crystal; case; method; remark; result
restructured bare (001) surface of monoclinic HfO2 following exchange of 2.8 oxygen atoms per nm² for 2 Cl apiece; reaction O(surface) + Cl2(g) → 2 Cl(surface) + 1/2 O2(g), 1.05 nm² cell; r²SCAN+rVV10; "not checked against measurements; a rebuilt layer, which a real surface needn't reach"; integral reaction energy at this coverage, averaged from zero coverage -1.43 eV
amorphous InGaZnO4; "O atom (bonded to 2 In, 1 Ga and 1 Zn; 3.01 Å from the defect) at interstitial H (charge -1; as H on metal; nearest metals Zn at 1.6 Å, Ga at 1.7 Å, Zn at 3.0 Å, Zn at 3.2 Å and Ga at 3.3 Å)"; LAK on r²SCAN geometries; "such values missed their lab check; a learned potential made the glass; usually not the lowest form at this charge"; C_Q (e²qQ/h) of ¹⁷O -3.00 MHz
amorphous In-Zn-O with In:Zn = 1:3; "In atom (bonded to 6 O; 3.36 Å from the defect) at interstitial H (charge +1; as a hydroxyl; nearest metals Zn at 2.5 Å, Zn at 2.5 Å, Zn at 2.6 Å, Zn at 2.6 Å and Zn at 2.6 Å)"; r2SCAN; "not checked against measurements; a learned potential made the glass; includes a lasting rearrangement of the glass; without the cell's charged background, about 0.2 eV higher per unit of positive charge; with the core hole its sign may differ"; "In 1s XPS binding energy shift (initial-state approximation) referenced to the mean of all In sites in the defect-free film 0.00 eV; In 1s BE shift (initial state only, same atom, defective minus pristine) -0.02 eV"
an O vacancy near the interface of amorphous Al2O3 on amorphous InGa3Zn2O8; 0.4 Å into the amorphous Al2O3 from interface 2, at a site bonded to 2 Al + 1 Ga + 1 In; r2SCAN; "one site in one model; one charge is only metastable; includes a wider rearrangement of the stack; not converged with the cell's size; a lower structure may be missing; the same calculation in HSE06 missed its lab check"; ε(+2/+1) − E_VBM, a-InGa3Zn2O8 3.32 eV
pristine Cu(111); Cl atom (bonded to Mo, and to 2 Cu of the surface) of intact adsorbed MoO2Cl2, coverage 1.14 per nm²; PBEsol ΔSCF on r²SCAN+rVV10 geometries; "not checked against measurements; partly dissociated, with a bond stretched by over 18%; at best metastable, as a reacted form is lower"; Cl 2p3/2 binding energy shift relative to Cl bonded to Mo in gas-phase MoO2Cl2 (work function of the adsorbate-free surface added) -3.39 eV
c-Si; interstitial K atom, in the lowest form on its migration path; PBEsol; the same calculation in r2SCAN missed its lab check; elastic dipole P at charge +1, Fermi level at the valence band maximum, with P_ij = P δ_ij (positive for expansion of the host) 15.1 eV
an adlayer of CH3O on Al/Ni-terminated NiAl(110); 0.94 nm² cell; optB88-vdW//rev-vdW-DF2; "not checked against measurements; the surface itself rearranges"; "coverage-dependent average formation energy per adsorbate, θ = 8.5 nm⁻², relative to CH4, H2O and H2 in the gas phase 0.07 eV; coverage-dependent average formation energy per adsorbate, θ = 9.6 nm⁻², relative to CH4, H2O and H2 in the gas phase 0.15 eV"
β-Si3N4(0001) with 6.0 OH and 6.0 NH per nm²; etch step (*N)2(*NH)SiF + HF(g) → (*N)(*NH)SiF2 + *NH (HF breaking the Si-N back bond (to *N)), 1.50 nm² cell; transition-state theory on RPBE//r²SCAN+rVV10; "r2SCAN+rVV10 missed its lab check on barriers; the saddle may be that of another motion; the surface is metastable, as it has a lower form"; "log₁₀ of the barrier-crossing rate (s⁻¹ per free site) from the gas phase at 25 °C and 1 Torr -18.7; log₁₀ of the barrier-crossing rate (s⁻¹ per free site) from the gas phase at 250 °C and 1 Torr -9.9; log₁₀ of the barrier-crossing rate (s⁻¹ per free site) from the gas phase at 600 °C and 1 Torr -5.2; log10 k (k in s⁻¹, reaction from the adsorbed state, 25 °C) -11.7"